compound  symmetry  functional  average spin moment ms per V site including the moments it induces [μB]
V2SiO5  Fddd  r²SCAN+U  2